According to r²SCAN, Hg2K2F7 (Cmmm, #65) has a sizes of spin moments (with spin-orbit coupling, Hg) of 0.14 μB and a net spin moment (with spin-orbit coupling) of 0.87 μB per formula unit.
At the r²SCAN+rVV10 level, TiV3Te8 (R-3m) shows a sizes of spin moments (with spin-orbit coupling, V) of 1.60 μB and a net spin moment (with spin-orbit coupling) of 4.27 μB per formula unit.